Computed values

r²SCAN+rVV10 predicts that LaLi3Te3 (R-3, No. 148) has a rms displacement at 298 K (Li, c) of 0.149 Å, a rms displacement at 298 K (Li, perpendicular to c) of 0.156 Å, a rms displacement at 298 K (La, c) of 0.103 Å, a rms displacement at 298 K (La, perpendicular to c) of 0.106 Å, a rms displacement at 298 K (Te, c) of 0.117 Å and a rms displacement at 298 K (Te, perpendicular to c) of 0.120 Å.

r2SCAN gives PdNa2C2 (P-3m1, No. 164) a rms displacement at 298 K (Na, c) of 0.177 Å, a rms displacement at 298 K (Na, perpendicular to c) of 0.150 Å, a rms displacement at 298 K (Pd, c) of 0.080 Å, a rms displacement at 298 K (Pd, perpendicular to c) of 0.145 Å, a rms displacement at 298 K (C, c) of 0.084 Å and a rms displacement at 298 K (C, perpendicular to c) of 0.139 Å.

r2SCAN predicts that Gd2Mo3O12 (Pba2) has a rms displacement at 298 K (O, a) of 0.133 Å, a rms displacement at 298 K (O, b) of 0.130 Å and a rms displacement at 298 K (O, c) of 0.131 Å.

r2SCAN predicts that chopinite Mg3(PO4)2 (P21/c) has a rms displacement at 298 K (O, a) of 0.083 Å, a rms displacement at 298 K (O, b) of 0.076 Å and a rms displacement at 298 K (O, c) of 0.081 Å.